Simulation summary

Q: What does r2SCAN give for Sn2Ge (space group P-1)?
A: The volume per atom is 30.9 Å3/atom.